DFT results

CaIn2Bi (P4/mmm)
functional: PET-MAD-S 1.6 (machine-learned potential)
volume per atom: 28.0 Å3/atom